DFT results

| Compound | Space group | Case | Method | Remark | Surface energy [J/m2] |
|---|---|---|---|---|---|
| TiNbMo | P3m1 | (11-20) surface, 11.2 Å film | r2SCAN | - | 2.35 |
| TaNb6 | I4/mmm | (100) surface, 4.9 Å film | r2SCAN | - | 2.39 |
| CoZrGe | P4/nmm, #129 | (0 0 1) face, 12.8 Å thick film | TM | doubtful: it includes the strain energy of another functional's geometry | 1.70 |
| Cu2PuSi2 | I4/mmm, #139 | (1 0 0) face, 3.9 Å thick film | LDA | not the ground state; doubtful: it includes the strain energy of another functional's geometry | 1.89 |